With DFT (PBEsol), we obtain for I substituting for Te (5-fold site) in Sc4Te4Se (C2/m) (1 in 12) an average DOS within approximately ±0.4 eV of the Fermi level of 0.454 states/eV per atom.
Calculations on Pt substituting for Pd in La2Pd2In (P4/mbm) (1 in 12) with hybrid DFT (HSE06) yield an average DOS within approximately ±0.4 eV of the Fermi level of 0.521 states/eV per atom.
With vdW-DF-cx, we obtain for In substituting for Zn (next to 8 Ca) in Ca6AuZn5 (C2/m) (1 in 15) an average DOS within approximately ±0.4 eV of the Fermi level of 0.591 states/eV per atom.
Calculations on Y6AsSe5 (C2/m) with r2SCAN+SOC yield an average DOS within approximately ±0.4 eV of the Fermi level of 0.420 states/eV per atom.
With DFT (r2SCAN), we obtain for Cd substituting for Ca in Ba2CaBiO6 (R-3) (1 of 4 replaced) an average DOS within approximately ±0.4 eV of the Fermi level of 0.824 states/eV per atom.
Calculations on Ga substituting for Al in La2PtAl (R3m) (1 in 8) with r2SCAN+SOC yield an average DOS within approximately ±0.4 eV of the Fermi level of 0.707 states/eV per atom.
Calculations on a neutral O interstitial in CaMo2O4 (Cmcm) (42-atom cell) with HSE12 yield an average DOS within approximately ±0.4 eV of the Fermi level of 0.094 states/eV per atom.
With r2SCAN+rVV10, we obtain for Ta substituting for Mn in Ge2MnSe4 (R-3m) (1 of 4 replaced) an average DOS within approximately ±0.4 eV of the Fermi level of 0.319 states/eV per atom, a spin polarisation in the vicinity of the Fermi level of 43.21 %, a total spin magnetic moment of the cell of 11.83 μB and a maximum local spin moment of 4.103 μB.
With DFT (PBEsol), we obtain for CaPdGa2Si (C2) an average DOS within approximately ±0.4 eV of the Fermi level of 0.311 states/eV per atom, a Voigt–Reuss–Hill shear modulus of 37.49 GPa, an E_VRH of 98.66 GPa, a VRH Poisson's ratio of 0.316, an isotropic aggregate VP of 4.883 km/s and a polycrystalline shear wave velocity of 2.532 km/s.
Calculations on a neutral Bi-site vacancy in InSnBi (P3m1) (27-site supercell) with DFT (PBEsol) yield an average DOS within approximately ±0.4 eV of the Fermi level of 0.544 states/eV per atom.
Calculations on a neutral Co vacancy in Fe3Co4Si (I4/mmm) (32-atom cell) with r2SCAN+rVV10 yield an average DOS within approximately ±0.4 eV of the Fermi level of 0.307 states/eV per atom, a spin polarisation in the vicinity of the Fermi level of -4.60 %, a total spin magnetic moment of the cell of 60.36 μB and a maximum local spin moment of 3.166 μB.
Calculations on TiSbP3 (Pm) with DFT (PBEsol) yield an average DOS within approximately ±0.4 eV of the Fermi level of 0.490 states/eV per atom, a Voigt–Reuss–Hill shear modulus of 40.45 GPa, an E_VRH of 106.2 GPa, a frequency of the highest optical mode at Γ in the computed cell of 363.9 cm-1, a VRH Poisson's ratio of 0.312 and an isotropic aggregate VP of 5.559 km/s.